compound  system  method  remark  result
amorphous form of InGaZnO$_{4}$  In atom (bonded to 6 O; 2.70 Å from the defect) at interstitial H (charge +1; as a hydroxyl; nearest metals Zn at 2.2 Å, Ga at 2.4 Å, In at 2.7 Å, Ga at 2.8 Å and In at 2.9 Å)  DFT-r2SCAN  such values missed their lab check, which had only other elements; a learned potential made the glass  ¹¹⁵In NQCC (C_Q) 182 MHz; asymmetry parameter of the nuclear quadrupole interaction 0.28
SiO$_{2}$(101) (α-cristobalite, 4.9 single silanols/nm²)  band of the Si-O stretch of OH bonded to Si (mixed with the bend of OH bonded to Si; motion of the slab's own bonds; 4 modes per cell) at the reacting site before the step O-H* + Hf(MeCp)2Me(OMe) → O-Hf(MeCp)2(OMe)* + CH4, 1.6 nm² cell  r2SCAN+rVV10  such values missed their lab check in r2SCAN+rVV10  ω$_{harm}$ (intensity-weighted mean) 915 cm^-1; harmonic freq. (deuterated, H → D) 868 cm^-1